Computed values

We ran DFT (r2SCAN) on a complex of H at an interstitial site and H at an interstitial site in baddeleyite (ZrO₂) and found that its binding energy E_b (positive = bound) for (Hᵢ-Hᵢ) (q = +2) from Hᵢ (q = +1) + Hᵢ (q = +1) is -0.12 eV, its binding energy E_b (positive = bound) for (Hᵢ-Hᵢ) (q = 0) from Hᵢ (q = -1) + Hᵢ (q = +1) is 0.92 eV and its binding energy E_b (positive = bound) for (Hᵢ-Hᵢ) (q = -2) from Hᵢ (q = -1) + Hᵢ (q = -1) is -0.07 eV.